Simulation summary

[r2SCAN+rVV10] free-standing (111) slab of polar orthorhombic (Pca21) HfO2 with 2 cation layers, polar c axis, in-plane lattice parameters relaxed, as-cut surface areas, clean surfaces, faces labeled by the as-cut polarization (remark: not checked against measurements; the film left that phase as it relaxed, and what it became depends on the search): ECN of cation layer 1 from the P+ surface = 6.6, ECN of cation layer 2 from the P+ surface = 6.6
[r2SCAN+rVV10] vacuum-separated ZrO2 (010) slab containing 6 cation planes and constructed from the nonpolar orthorhombic structure (space group Pbcn), Miller indices referred to a 5.0 × 5.6 × 5.2 Å cell, clean surface (remark: not checked against measurements; the Pbcn crystal isn't quite a minimum; the film left that phase as it relaxed, and what it became depends on the search): cation layer 1 effective coordination number (layers numbered from the surface, mean of top and bottom) = 4.6, cation layer 2 effective coordination number (layers numbered from the surface, mean of top and bottom) = 5.7, cation layer 3 effective coordination number (layers numbered from the surface, mean of top and bottom) = 6.1
[r2SCAN+rVV10] unsupported (001) nanosheet comprising 6 cationic layers of t-Hf0.5Zr0.5O2 (P42/nmc), indexing basis (a, b, c) = (3.6, 3.6, 5.2) Å, interleaved Hf and Zr planes, 2×1 surface mesh, both faces bare (remark: not checked against measurements; it may have no barrier to the lower form; only metastable): cation layer 1 effective coordination number (layers numbered from the surface, mean of top and bottom) = 4.7, cation layer 2 effective coordination number (layers numbered from the surface, mean of top and bottom) = 5.8, cation layer 3 effective coordination number (layers numbered from the surface, mean of top and bottom) = 6.3